First-principles data

Compound	Symmetry	Case	Functional	Formation energy from the elements [eV per atom]	measured
Re3Te4Br	P-1	-	r²SCAN+rVV10	-0.24	-
Cr2IrB2	Cmmm	treated as non-magnetic	r²SCAN	-0.29	-
K2Hf3ZrO9	C2/m	-	r²SCAN	-3.33	-
tribarium tungstate	P21/c	-	r²SCAN	-2.91	-
TlCl2	I41/a	-	r²SCAN	-1.01	-
Gd2ScH3S3	P-6m2	-	r²SCAN	-1.64	-
K2Mo3S13	Cm	-	r²SCAN	-0.70	-
LuNpN2	R-3m	-	r²SCAN	-1.78	-
LiIrH8	I-4	-	r²SCAN	-0.14	-
KNaCuAs	Pmma	-	GGA-PBEsol	-0.29	-
Hf2Nb7B2C9	Cmmm	treated as non-magnetic	r²SCAN	-0.63	-
sodium aluminum molybdate	C2/c	-	r²SCAN	-2.40	-
chromium difluoride	I4/mcm	-	r²SCAN+U	-2.60	CrF2 (P21/c): formation enthalpy -778 kJ/mol (298 K)
KCu2Te2	R3m	no spin	r²SCAN	-0.45	-
Y2CoTiO6	P21/m	-	r²SCAN+U	-3.26	-
Zr2Nb3Sb3	P63/mcm	-	GGA-PBE	-0.23	-